Simulation summary

Crystal & Space group & Functional & Formation energy [eV atom⁻¹] \\
\hline
K2CdGeS4 & I-4, tetragonal & r2SCAN meta-GGA & -1.03 \\
Co4Ti3Ni & Im-3m & vdW-DF-cx & -0.35 \\
ordered CaBr0.5Cl3.5 & P1, triclinic & DFT (PBEsol) & -1.48 \\
BaCaNb2B8 & Immm & BEEF-vdW & -0.38 \\